Calculated properties

Task: estimate the LDA result for Sr₂Zn₂OSe₂F₂ (I4/mmm, tetragonal).
Answer: theoretical band gap 2.03 eV